First-principles data

## NiCp(NO) adsorbed on Ni/Si-terminated NiSi(111) precovered with 7.8 Ni per nm², surface cell area 1.16 nm²
r²SCAN+rVV10//rev-vdW-DF2 results
remark: the same calculation in rev-vdW-DF2 missed its lab check on clean surfaces
adsorption energy (negative values indicate binding): -3.82 eV